First-principles data

rev-vdW-DF2 gives CH3C(CH3)NH adsorbed on the Mo (111) facet (remark: this method missed its lab check on binding energies) a harmonic Gibbs free energy of adsorption at 10 Pa and 200 °C of -0.76 eV, a harmonic Gibbs free energy of adsorption at 10 Pa and 300 °C of -0.48 eV and a harmonic Gibbs free energy of adsorption at 10 Pa and 400 °C of -0.20 eV.